DFT results

Hf₄V₃Mn₅ (Amm2, #38) | DFT (r2SCAN) | nearest neighbours (V–Mn): 2.46 Å | nearest neighbours (Hf–Mn): 2.86 Å | nearest neighbours (Hf–V): 2.92 Å
FePd₂F₈ (C2/m, #12) | r2SCAN+U | nearest neighbours (Fe–F): 1.92 Å | nearest neighbours (Pd–F): 1.94 Å
La4CuGa3 (P4/mmm) | DFT (r2SCAN) | nearest neighbours (La–Cu): 3.18 Å | nearest neighbours (La–Ga): 3.22 Å
Na8ZrP4 (Fd-3m) | DFT (r2SCAN) | nearest neighbours (Zr–P): 2.53 Å | nearest neighbours (Na–P): 2.94 Å | nearest neighbours (Na–Zr): 2.95 Å
Tl₂MgMnBr₆ (P2₁/c, #14) | r2SCAN+U+rVV10 | nearest neighbours (Mg–Br): 2.66 Å | nearest neighbours (Mn–Br): 2.68 Å | nearest neighbours (Tl–Br): 3.30 Å
MgTeF₆ (R3̄, #148) | DFT (r2SCAN) | nearest neighbours (Mg–F): 1.99 Å | nearest neighbours (Te–F): 2.08 Å
Y₅AlBi₂ (Pbam, #55) | r2SCAN+rVV10 | nearest neighbours (Y–Al): 2.89 Å | nearest neighbours (Y–Bi): 3.21 Å
CsLiCoSe₂ (I4̄m2, #119) | r2SCAN+rVV10 | nearest neighbours (Co–Se): 2.48 Å | nearest neighbours (Li–Se): 2.48 Å | nearest neighbours (Cs–Se): 3.69 Å
CdZnSn2Sb4 (I-4) | r2SCAN+rVV10 | nearest neighbours (Zn–Sb): 2.64 Å | nearest neighbours (Cd–Sb): 2.79 Å | nearest neighbours (Sn–Sb): 2.82 Å
Tl₃MnHf₂Se₆ (C2/m, #12) | r2SCAN+rVV10 | nearest neighbours (Hf–Se): 2.67 Å | nearest neighbours (Mn–Se): 2.69 Å | nearest neighbours (Tl–Se): 3.37 Å
Cs₂CeNi₃S₆ (Fmmm, #69) | r2SCAN+rVV10 | nearest neighbours (Ni–S): 2.20 Å | nearest neighbours (Ce–S): 2.74 Å | nearest neighbours (Cs–S): 3.41 Å
SrPb₅S₆ (C2/m, #12) | r2SCAN+rVV10 | nearest neighbours (Sr–S): 2.97 Å | nearest neighbours (Pb–S): 2.98 Å
WNi₈Pt₃ (Pm, #6) | DFT (r2SCAN) | nearest neighbours (Ni–Ni): 2.41 Å | nearest neighbours (Ni–Pt): 2.53 Å | nearest neighbours (W–Ni): 2.58 Å
Ni2VS4 (Imma) | DFT (r2SCAN) | nearest neighbours (Ni–S): 2.16 Å | nearest neighbours (V–S): 2.37 Å
LaNiGa₁₁ (C2/m, #12) | DFT (r2SCAN) | nearest neighbours (Ga–Ga): 2.57 Å | nearest neighbours (Ni–Ga): 2.57 Å | nearest neighbours (La–Ga): 3.29 Å
SrTeSe₃ (Pnma, #62) | r2SCAN+rVV10 | nearest neighbours (Te–Se): 2.61 Å | nearest neighbours (Sr–Se): 3.20 Å
ZnAs4 (P21/c) | DFT (r2SCAN) | nearest neighbours (As–As): 2.42 Å | nearest neighbours (Zn–As): 2.64 Å
C₁₁H₈Fe₂O₇S₂ (P1̄, #2) | r2SCAN+rVV10 | nearest neighbours (H–C): 1.09 Å | nearest neighbours (C–O): 1.15 Å | nearest neighbours (C–C): 1.51 Å | nearest neighbours (Fe–C): 1.76 Å | nearest neighbours (C–S): 1.82 Å
V₆WSi (Pm3̄, #200) | DFT (r2SCAN) | nearest neighbours (V–V): 2.37 Å | nearest neighbours (V–Si): 2.66 Å | nearest neighbours (V–W): 2.66 Å
Fe2Ni3 (R-3m) | DFT (r2SCAN) | nearest neighbours (Fe–Ni): 2.49 Å | nearest neighbours (Ni–Ni): 2.50 Å
Y₈GaP₃Te₄ (R3̄m, #166) | r2SCAN+rVV10 | nearest neighbours (Y–P): 2.82 Å | nearest neighbours (Y–Ga): 2.84 Å | nearest neighbours (Y–Te): 3.11 Å
PuAmO₃ (Pnma, #62) | DFT (r2SCAN) | nearest neighbours (Pu–O): 2.25 Å | nearest neighbours (Am–O): 2.38 Å
RbK3Tl4Cl8 (R-3m) | r2SCAN+rVV10 | nearest neighbours (K–Cl): 3.13 Å | nearest neighbours (Tl–Cl): 3.16 Å | nearest neighbours (Rb–Cl): 3.19 Å
Ta₄V₂C₃As₃ (C2/c, #15) | DFT (r2SCAN) | nearest neighbours (V–C): 2.12 Å | nearest neighbours (Ta–C): 2.19 Å | nearest neighbours (V–As): 2.57 Å